Compound & Symmetry & Theory & Remark & Result \\
\hline
orthorhombic ZrSi₂(010)/cubic CaS(100) Schottky contact & - & r²SCAN+rVV10 with HSE06 band edges & this method failed a lab check: a barrier's change between two metals on one substrate & E_c − E_F at the interface 0.337 eV; E_F − E_v at the interface 3.06 eV \\
Ti/CdS(0001) metal-semiconductor junction & - & r2SCAN & - & interfacial energy -1.85 J m⁻² \\
monoclinic LaY₂BiTa₂O₁₂ & No. 15 & r2SCAN & - & incompressibility 142 GPa \\
cubic LiBr(110)/tetragonal CuInS₂(110) interface & - & r²SCAN+rVV10 with HSE06 band edges & - & valence band offset ΔE_v (positive if lower in the substrate) -2.19 eV; conduction band offset ΔE_c (positive if lower in the substrate) 2.76 eV \\
film of W(110) [Im3̄m] on monoclinic ScAl₃N₄(010) [wurtzite (11-20)] & - & r²SCAN+rVV10 & this method failed a lab check: work of separation & work of separation 2.54 J m⁻² \\
Ga₀.₆₈₇₅In₀.₃₁₂₅Sb/AlSb₀.₇₅As₀.₂₅ heterojunction, (001) orientation, at the in-plane lattice constant of In₀.₁₂₅Al₀.₈₇₅Sb & - & HSE06 + spin-orbit coupling & - & conduction band offset ΔE_c (positive if lower in the first layer) 0.432 eV; valence band offset ΔE_v (positive if lower in the second layer) 0.488 eV; calculated bandgap of the first layer 0.299 eV; calculated bandgap of the second layer 1.22 eV \\
film of hexagonal Ti₂AlN(0001) on cubic Ge(111) & - & r²SCAN+rVV10 & - & shortest interatomic distance across the interface 2.55 Å; interfacial dipole energy -0.000340 eV \\
Fm-3m LiBr(100) on P21/m ZrSe3(001) & - & r²SCAN+rVV10 & - & work of separation 0.224 J m⁻²; shortest interatomic distance across the interface 3.42 Å; interfacial dipole energy 0.137 eV \\
HfNb2S3 & P-62m & r2SCAN & the crystal is unstable & energy liberated by reaction with solid Al 2.10 eV per Al atom \\
R-3 ZnPdF6(01-12) on P63/mmc MoS2(0001) & - & r²SCAN+rVV10 with HSE06 band edges & - & valence band offset ΔE_v (positive if lower in the substrate) -3.14 eV; conduction band offset ΔE_c (positive if lower in the substrate) -0.681 eV \\
NiTe₂–monolayer PtTe₂ interface & - & r²SCAN+rVV10 with HSE06 band edges & this method failed a lab check: a barrier's change between two contacts, against spectra & E_c − E_F at the interface 0.623 eV; E_F − E_v at the interface 0.0281 eV \\
film of tetragonal In(001) on tetragonal PdSe(100) & - & r²SCAN+rVV10 & - & shortest interatomic distance across the interface 2.64 Å; interfacial dipole energy -1.10 eV \\